## reaction MoHCp(CO)3* → MoH(cyclo[CCHCHCHCH])(CO)3* + H* on Mo(110) precovered with 1.7 (Cp) per nm², 1.75 nm² cell
harmonic transition-state theory on optB88-vdW//rev-vdW-DF2 results
remark: the same calculation in rev-vdW-DF2 missed its lab check on clean surfaces' barriers; an adsorbed state may be short-lived; it may split as it lands; the barrier may be too high, as the path starts above the reactants' lowest state; may be too fast, as any rise to the separated fragments isn't counted
200 °C forward rate constant, log10(k/s⁻¹): -4.6
300 °C forward rate constant, log10(k/s⁻¹): -1.4
400 °C forward rate constant, log10(k/s⁻¹): 0.9